Simulation summary

| crystal | space group | theory | remark | net magnetic moment μ [μB per atom] |
|---|---|---|---|---|
| Zr2As2O9 | Cmcm | r2SCAN | - | 0.00 |
| titanium gallium carbide Ti6GaC3 | No. 11 | r2SCAN | the magnetic order is undecided | 0.04 |
| BiSiAsO5 | P21 | r2SCAN | - | 0.00 |
| cobalt tantalum telluride Co2TaTe2 | No. 62 | r2SCAN+rVV10 | - | 0.00 |